Computed values

formula; space group; system; functional; remark; result
CdZnO2; P3m1; neutral Zn vacancy (site 2 of 2), 32-atom cell; DFT (PBE); doubtful: the moment doesn't fit the electron count, so bands are partly filled on this k-mesh; calculated HOMO-LUMO energy gap ΔE_HL 0.000 eV
monoclinic Cd2Hg3ZnSe3Te3; #8; -; r²SCAN0; doubtful: it includes the strain energy of another functional's geometry; energy relative to the composition-weighted average of Cd5ZnSe3Te3 and Hg5ZnSe3Te3 in their Cm forms -2.047 meV per atom
ZnSnSb2 (zinc tin antimonide); -; (001) surface slab, ca. 14 Å thick, outermost antimony exchanged for arsenic; DFT (PBEsol); -; WF 4.99 eV
TiMnZnPb; Pmm2; -; DFT (PBE); doubtful; ⟨v_F⟩ 2.471 10⁵ m/s